Computed values

| crystal | symmetry | case | theory | remark | result |
|---|---|---|---|---|---|
| HfO$_2$ (polar orthorhombic Pca2₁) doped with Sr on 3.12% of the cation sublattice and charge-balanced by vacancies on 1.56% of O sites | - | (001) film at -2% biaxial strain, one quasi-random Hf31SrO63 cell, single domain, axis 1 the long one and 3 along the polarization as counted from fluorite | r2SCAN+rVV10 | not checked against measurements | stiffness matrix element C44 99 GPa; stiffness matrix element C55 102 GPa; stiffness matrix element C66 143 GPa |
| beta-silicon nitride | No. 176 | Os-on-Si substitution (Os$_{Si}$), net spin 0 μB at charge -2 and 1 μB at charge -3 | DD-r2SCAN | one charge is never the lowest (negative U); the spin is unsure; such values missed their lab check | FWHM at 0 K of the luminescence from electron capture by a centre of charge -2 0.50 eV; free-to-bound emission linewidth at 0 K (hole capture in charge state -3) 0.59 eV |
| monoclinic (P21/c) ZrO2 with Ba on 3.12% of the cation sites and compensating vacancies on 1.56% of the O sites | - | clamped to the polar phase's (111) plane at +2% biaxial strain, in its own lowest orientation, one quasi-random Zr31BaO63 cell | r2SCAN+rVV10 | - | effective number of nearest neighbors of Ba 6.3; mean bond length at Ba sites 2.585 Å; effective number of nearest neighbors of Zr 6.6; mean bond length at Zr sites 2.138 Å; effective number of nearest neighbors of O 3.3; mean bond length at O sites 2.136 Å |
| atomic H adsorbed on Si(111), with one H on each top Si atom | - | coverage 0.87 per nm², reacted: H2 (with H from the surface, unbound) | RPBE-D3//r2SCAN+rVV10 | not checked against measurements; other products may be lower | reactive adsorption energy E$_{ads}$ vs. gas-phase adsorbate (more negative = stronger binding) -1.27 eV |
| SiO$_2$ in a low-density amorphous state | - | one CO2 molecule, at one cell's bottleneck, in a ring of 9 Si and 9 O atoms, centred 2.34 Å from the nearest atom of the undisturbed glass, closest contact C to O 2.56 Å, at the transition state | r2SCAN+rVV10 | the glass is a bond-switching model | net AIM charge on the molecule -0.02 e; maximum intramolecular bond length d$_{max}$ 1.170 Å; maximum host-atom displacement 0.49 Å; host strain energy 0.33 eV |
| bare (0001) face of ruthenium | - | (ethylcyclopentadienyl)(pyrrolyl)ruthenium adsorbed on a full inhibitor layer of bis(dimethylamino)dimethylsilane (bound by SiMe2(NMe2)2 → SiC6H17N2* + ½ H2; 1.9 per nm²), less one molecule per cell,, 1.57 nm² cell | transition-state theory on rev-vdW-DF2//r2SCAN+rVV10 | not checked against measurements; with estimated vibrations | Arrhenius activation energy E$_a$,des for desorption of the intact molecule, T = 250 °C 1.33 eV; log10 of the first-order rate constant for molecular desorption in s⁻¹ at 150 °C 2.2; log10 of the first-order rate constant for molecular desorption in s⁻¹ at 250 °C 5.3; log10 of the first-order rate constant for molecular desorption in s⁻¹ at 350 °C 7.3 |
| beta-Ga2O3 | C2/m | Cr on Ga's site, charge +1, spin 1, on the Ga site with 6 O at a mean 2.00 Å, about Cs symmetry, nucleus: O with 2 Ga at 1.86 to 2.01 Å and 1 Cr at 1.88 Å, 1.88 Å from the atom with the most spin, mean of 2 alike | r2SCAN on HSE06 geometries | in a test radical the isotropic part was over 25% off the all-electron value | a$_{iso}$(¹⁷O) 0.20 MHz; axial component of the ¹⁷O hyperfine tensor, (A∥ − A$_{iso}$)/2 1.55 MHz |
| gaseous InMe2(CH2tBu) | - | name: dimethyl(neopentyl)indium | binary-encounter-Bethe (BEB) theory on Hartree-Fock orbitals with an ωB97M-V threshold | not checked against measurements | total electron-impact ionization cross section at 10 eV 0.317 Å²; total electron-impact ionization cross section at 12 eV 0.984 Å²; total electron-impact ionization cross section at 15 eV 2.93 Å²; total electron-impact ionization cross section at 20 eV 8.19 Å²; total electron-impact ionization cross section at 30 eV 15.7 Å²; total electron-impact ionization cross section at 50 eV 22.1 Å² |
| gaseous SiBr3 | - | name: tribromosilyl radical | binary-encounter-Bethe (BEB) theory on Hartree-Fock orbitals with an ωB97M-V threshold | not checked against measurements | total electron-impact ionization cross section at 10 eV 0.179 Å²; total electron-impact ionization cross section at 12 eV 0.557 Å²; total electron-impact ionization cross section at 15 eV 2.72 Å²; total electron-impact ionization cross section at 20 eV 6.55 Å²; total electron-impact ionization cross section at 30 eV 11.1 Å²; total electron-impact ionization cross section at 50 eV 14.1 Å² |
| gaseous AsMe2(SMe) | - | name: (methanethiolato)dimethylarsine | ωB97M-V without VV10//ωB97X-D3(BJ) | - | permanent dipole moment 1.02 D |
| SrHg$_2$In$_2$ | No. 139 | r2SCAN structure | r2SCAN + Boltzmann transport with a constant mean free path | not checked against measurements | transverse orbital magnetoresistance Δρ/ρ at Bλ = 100 T nm (averaged over three axes) 2.2 %; transverse orbital magnetoresistance Δρ/ρ at Bλ = 1000 T nm (averaged over three axes) 55 %; longitudinal orbital magnetoresistance Δρ/ρ at Bℓ = 100 T nm, averaged over three axes 0.77 %; longitudinal orbital magnetoresistance Δρ/ρ at Bℓ = 1000 T nm, averaged over three axes 13 % |
| amorphous In-Ga-Zn oxide (In:Ga:Zn = 1:1:2) | - | O atom (neighbours Ga at 1.86 Å (which has 4 O), Zn at 1.97 Å (4 O), In at 2.04 Å (5 O); 3.13 Å from the defect) at an O vacancy (charge 0; the missing O was bonded to 1 In and 2 Ga; nearest metals Ga at 1.5 Å, Ga at 1.6 Å, In at 2.3 Å, Zn at 3.1 Å and Ga at 3.4 Å), 1 eV broadening, energy scale calibrated to ZnO's measured peak | r2SCAN with a full core hole | such values missed their lab check; a learned potential made the glass | rising-edge energy at 0.25 Mb in the O K-edge absorption spectrum 531.52 eV; centroid energy of the O K-edge absorption spectrum between 528 and 548 eV 538.45 eV; energy of the 1st of 2 peaks in the oxygen K-edge X-ray absorption spectrum 535.6 eV; O K-edge absorption peak energy (2nd of 2 peaks) 542.5 eV |
| scandium monosilicide | No. 63 | 0.2 at.% excess Sc | r2SCAN + transition-state theory with r2SCAN vibrations | this method missed its lab check on diffusion in compounds; a lower path may exist | diffusion activation energy Q of Si in the c direction at 300 °C (net atomic transport, not tracer) 1.14 eV; log₁₀(D$_c$ / cm² s⁻¹) for net Si transport at 100 °C (non-tracer) -18.2; log₁₀(D$_c$ / cm² s⁻¹) for net Si transport at 300 °C (non-tracer) -12.9; log₁₀(D$_c$ / cm² s⁻¹) for net Si transport at 400 °C (non-tracer) -11.4; c-axis diffusion prefactor D$_0$ for net mass transport of Si (non-tracer) 0.001 cm²/s; c-axis diffusion activation volume of Si for net transport, not tracer diffusion 0.40 atomic volumes |
| cubic zinc-blende GaN with 25% of the cations substituted by Er | - | stress-free, one quasi-random Ga36Er12N48 cell | DFT (PBEsol) | not checked against measurements | cell length a 4.666 Å |
| anatase TiO$_2$ co-doped with 1 Sc substituting for Ti and 1 interstitial Li per 8 formula units | - | lowest arrangement found, stress-free, space group P1, the ideal anatase cell's axes a ≤ b, single domain at 0 K and fixed strain | r2SCAN+rVV10 with PBEsol's Born charges and ε∞ | this method missed its lab check; a very soft mode makes the permittivity uncertain along one axis; functionals disagree over twofold along one direction; functionals give different space groups; the cell is polar, so this may be a frozen ferroelectric's response | average static dielectric constant 166; static relative permittivity along the a axis 92.1; b-axis static k value 380; static permittivity ε$_c$ 25.4 |
| aluminum nitride | - | In-on-Al substitution (In$_{Al}$), in its lowest form at each charge | DFT (r2SCAN) | not checked against measurements | relaxation volume in charge state 0 9.0 Å3; strain derivative of the formation energy in charge state 0 under tensile biaxial strain in the (001) plane -168 meV/%; ∂E$_{form}$/∂ε for [100] uniaxial loading with free lateral relaxation, tensile strain positive, charge 0 -60 meV/% |